First-principles data

VRu2Ga (P4_2/mmc, no. 131) / PBEsol / E_f -0.4 eV/atom
WCu2Co (R-3m, no. 166) / r2SCAN / E_f 0.4 eV/atom
Nd2MnReGa2 (P-4m2) / r2SCAN (remark: doubtful: it includes the strain energy of another functional's geometry) / E_f -0.2 eV/atom
HgGeTeO6 (P312, no. 149) / RPA@r2SCAN / E_f -1.2 eV/atom
NaScRuH6 (F-43m, no. 216) / PBEsol / E_f -0.5 eV/atom
MoFeIrGe (F-43m, no. 216) / rev-vdW-DF2 (remark: not the ground state) / E_f 0.0 eV/atom
Fe3Co4Ni5 (Pmm2, no. 25) / LDA (remark: doubtful: it includes the strain energy of another functional's geometry) / E_f 0.0 eV/atom
Fe2Ir4Cu3 (C2/m, no. 12) / PET-OMat-S (machine-learned potential) / E_f 0.1 eV/atom
Ni7AuAl4 (Pm) / HSE06 / E_f -0.5 eV/atom
Ru7Cu (Fm-3m, no. 225) / MACE-MPA-0 (machine-learned potential) / E_f 0.3 eV/atom
Y4Ru4Ga (C2/m, no. 12) / PBEsol / E_f -0.3 eV/atom
Ru2FeAl (Fm-3m, no. 225) / r2SCAN (remark: not the ground state) / E_f -0.4 eV/atom
Zr3STe5 (P3m1, no. 156) / r2SCAN+D3(BJ) / E_f -1.2 eV/atom
Hf3PtS8 (P-3m1, no. 164) / vdW-DF-cx (remark: doubtful: it includes the strain energy of another functional's geometry) / E_f -1.6 eV/atom
Sc2O2Se (Immm) / LAK (remark: doubtful: it includes the strain energy of another functional's geometry) / E_f -3.2 eV/atom
RhAl3 (P6_3/mmc, no. 194) / LDA / E_f -0.7 eV/atom